Calculated properties

pair of neutral B and Ir atoms in vacuum, lowest electronic state found, relative to the separate atoms by scalar-relativistic r2SCAN (remark: not checked against measurements; lacks spin-orbit coupling, which matters here) → potential energy of interaction with the atoms 1.3 Å apart 1.816 eV, potential energy of interaction with the atoms 1.4 Å apart -1.821 eV, potential energy of interaction with the atoms 1.5 Å apart -3.930 eV
bare Ru(0001), C atom (in C2H5; bonded to 2 H and C, and to 3 Ru of the surface) of the adsorbed product of the step ZnEt2 → ZnEt* + Et*, coverage 0.99 per nm² by r2SCAN on r2SCAN+rVV10 geometries (remark: the product may have lower forms) → ground-state q_Bader(C) -0.31 e, Q_Bader of C (final state, incl. core-hole charge) -1.06 e, screening electrons gained by the adsorbate with the core hole (Bader count, which overstates charge transfer) 0.75